Task: estimate the r2SCAN+rVV10 result for Zn₂SnSe₄ (No. 82).
Answer: formation energy per atom -0.64 eV/atom

Q: What does r2SCAN+rVV10 give for Sr₂Bi (No. 139)?
A: The formation energy per atom is -0.95 eV/atom.

Task: estimate the r2SCAN result for HfFeRhSn (F-43m).
Answer: formation energy per atom -0.50 eV/atom

Task: estimate the r2SCAN result for Ba₃Sr₂Ca₃ (No. 71).
Answer: formation energy per atom 0.01 eV/atom

Q: What does r2SCAN give for Ba₄Ag₂Au₅ (No. 10)?
A: The formation energy per atom is -0.64 eV/atom.

Q: What does r2SCAN give for Sr2Au3As (Fmmm)?
A: The formation energy per atom is -0.89 eV/atom.

Task: estimate the r2SCAN+rVV10 result for ZrInBi₂ (No. 123).
Answer: formation energy per atom -0.22 eV/atom

Task: estimate the r2SCAN result for Cr₂Co₃Ni₃ (No. 47).
Answer: formation energy per atom 0.10 eV/atom